Calculated properties

Task: estimate the DFT-r2SCAN result for La3FeGa3Ge2 [P-62m].
Answer: cell length a 7.250 Å, cell length c 4.349 Å, crystal density 6.936 g/cm³, ⟨d_NN⟩ 2.792 Å and shortest interatomic distance 2.681 Å